DFT results

Task: estimate the hybrid DFT (HSE06) result for a Si dangling bond (backed by two O and one Si) near the interface of SiO2 on Si(001) (model 2) (0.9 Å into the amorphous SiO2 from interface 1, total charge -1, reaction: Si-H + H in a bond of the channel → bare Si + H2) (remark: one path at one site in one model; the bonds that change differ from those named; an end point may not be fully relaxed; more than one step, with one saddle converged; this method missed its lab check).
Answer: activation barrier in the forward direction 1.21 eV

Q: What does DFT (r2SCAN) give for normal O site near the interface of an amorphous HfO2 film on amorphous InGaZnO4 (0.0 Å into the amorphous HfO2 from interface 1, total charge +1, reaction: O-H → H on another O, sought towards the channel's middle) (remark: one path at one site in one model; may include a change elsewhere in the stack; not checked against measurements)?
A: The activation barrier in the forward direction is 0.32 eV, the E_TS − E_FS is 0.28 eV and the energy difference between final and initial states, E_f − E_i is 0.04 eV.

Q: What does DFT (r2SCAN) give for O vacancy near the amorphous La2O3/amorphous SiO2 interface (1.8 Å into the amorphous La2O3 from interface 1, total charge +1, reaction: H in the O vacancy → the vacancy + H on a nearby anion) (remark: one path at one site in one model; a lower spin state wasn't relaxed; not checked against measurements)?
A: The activation barrier in the forward direction is 2.47 eV, the E_TS − E_FS is 0.30 eV and the energy difference between final and initial states, E_f − E_i is 2.17 eV.

Q: What does hybrid DFT (HSE06) give for an O vacancy near the interface of SiO2 on the ±c polar faces of 4H-SiC (5.2 Å into the amorphous SiO2 from interface 1, the Si face, (0001), of 4H-SiC against SiO2, total charge 0, reaction: Si-Si + H2O → Si-OH + H-Si) (remark: one path at one site in one model; not checked against measurements)?
A: The activation barrier in the forward direction is 1.23 eV, the E_TS − E_FS is 3.18 eV and the energy difference between final and initial states, E_f − E_i is -1.95 eV.

Task: estimate the hybrid DFT (HSE06) result for a pristine In–O bond near the a-SiO2/a-InGaZnO4 interface (structural model 2) (0.4 Å into the amorphous SiO2 from interface 1, total charge 0, reaction: In-O + NH3 → In-NH2 + H-O) (remark: one path at one site in one model; the bonds that change differ from those named; may include a change elsewhere in the stack; not checked against measurements).
Answer: activation barrier in the forward direction 2.96 eV, E_TS − E_FS 0.15 eV and energy difference between final and initial states, E_f − E_i 2.81 eV

Q: What does HISS give for an N(Si)2(Al) dangling-bond defect near the interfaces of Si3N4 with the polar faces of Al0.25Ga0.75N (1.2 Å into the amorphous Si3N4 from interface 1, the metal face, (0001), of Al0.25Ga0.75N against Si3N4, total charge +1, reaction: N-H + H on an anion → bare N + H2) (remark: one path at one site in one model; an end point may not be fully relaxed; more than one step, with one saddle converged; a lower spin state wasn't relaxed; not checked against measurements)?
A: The activation barrier in the forward direction is 5.55 eV.

Task: estimate the r2SCAN+rVV10 result for Si dangling bond with two Si and one O back bonds near the interface of Si(001) with a HfO2/SiO2 stack (0.6 Å into the Si from interface 1, the upper (001) face of Si against SiO2, total charge 0, reaction: Si• + HCl → Si-Cl + H) (remark: one path at one site in one model; the released atom ends up bonded, not free; not checked against measurements).
Answer: activation barrier in the forward direction 0.45 eV

Q: What does DFT (r2SCAN) give for an O vacancy close to the o-Hf0.5Zr0.5O2(100)/a-SiO2 heterointerface (1.8 Å into the orthorhombic Hf0.5Zr0.5O2 from interface 1, total charge +1, reaction: H in the O vacancy → the vacancy + H on a nearby anion) (remark: one path at one site in one model; not checked against measurements)?
A: The activation barrier in the forward direction is 3.06 eV, the E_TS − E_FS is 0.28 eV and the energy difference between final and initial states, E_f − E_i is 2.78 eV.

Task: estimate the DFT (r2SCAN) result for O vacancy near the amorphous HfO2/amorphous InGa3Zn2O8 interface (1.0 Å into the amorphous HfO2 from interface 1, total charge +2, reaction: H in the O vacancy + H on a nearby anion → the vacancy + H2) (remark: one path at one site in one model; the H2 is bound to the site; the reactants have a lower arrangement; not checked against measurements).
Answer: activation barrier in the forward direction 0.47 eV and energy difference between final and initial states, E_f − E_i 0.43 eV

Q: What does hybrid DFT (HSE06) give for Si DB with N_2O backbonding near the Si4O5N2/Si(001) interface (4.1 Å into the amorphous Si4O5N2 from interface 1, total charge 0, reaction: Si-H + H′2 → Si-H′ + HH′) (remark: one path at one site in one model; not checked against measurements)?
A: The activation barrier in the forward direction is 1.91 eV, the E_TS − E_FS is 3.01 eV and the energy difference between final and initial states, E_f − E_i is -1.10 eV.

Q: What does DFT (r2SCAN) give for a near-interface Ge dangling bond with three Ge back-bonds at GeO2/Ge(001) (0.9 Å into the Ge from interface 1, total charge 0, reaction: Ge• + HF → Ge-F + H) (remark: one path at one site in one model; a route with other bond changes is lower; may include a change elsewhere in the stack; not checked against measurements)?
A: The activation barrier in the forward direction is 1.83 eV.

Q: What does HISS give for a regular Ga-O bond near the interface of amorphous HfO2 on amorphous InGaZn4O7 (2.1 Å into the amorphous InGaZn4O7 from interface 1, total charge 0, reaction: Ga-O + H2 → Ga-H + H-O) (remark: one path at one site in one model; not checked against measurements)?
A: The activation barrier in the forward direction is 0.35 eV.